Simulation summary

Compound; System; Method; Remark; d_min(Mo_ads-Mo_surf) [angstrom]; Closest C(ads)–Mo(surf) contact [angstrom]; r_max(C–C), adsorbate-internal bonds [angstrom]; Largest Mo-C bond length inside the adsorbate [angstrom]
Mo(PhEt)2 adsorbed on Mo(321) precovered with 5.4 CO per nm²; 1.67 nm² cell, PhEt: ethylbenzene; rev-vdW-DF2; an adsorbate's ring lies on the surface, and has nearly left its metal; 2.57; 2.18; 1.54; 2.67